DFT results

Q: What does r2SCAN meta-GGA give for a Si vacancy near the interface of SiO2 on 4H-SiC(11-20) (3.8 Å into the 4H-SiC from interface 2, at a site bonded to 4 C) (remark: one site in one model; the defect moves or rebonds away from this site; the same calculation in HSE06 missed its lab check)?
A: The transition level above valence band of 4H-SiC (+2/+1) is 0.88 eV, the transition level above valence band of 4H-SiC (+1/0) is 1.64 eV and the transition level above valence band of 4H-SiC (0/-1) is 1.20 eV.